Simulation summary

low-density amorphous structure of InGaZnO4 at 5.24 grams per cubic centimetre, Ga atom (bonded to 4 O; 3.21 Å from the defect) at an O vacancy holding two H (charge +2; as one H on metal and a hydroxyl; the missing O was bonded to 2 Ga and 2 Zn; nearest metals Ga at 1.8 Å, Ga at 1.9 Å, Zn at 2.6 Å, Zn at 3.4 Å and Zn at 3.6 Å); r²SCAN (remark: such values missed their lab check; a learned potential made the glass; includes a lasting rearrangement of the glass); ⁷¹Ga C_Q 17.1 MHz; EFG asymmetry parameter η 0.22